First-principles data

the surface reaction COOH_ads → CO_ads + OH_ads over Ru(0001) was studied in r²SCAN+rVV10//rev-vdW-DF2 (remark: the same calculation in rev-vdW-DF2 missed its lab check), where its activation energy (E$_a$) relative to the adsorbed reactant state equals 0.49 eV.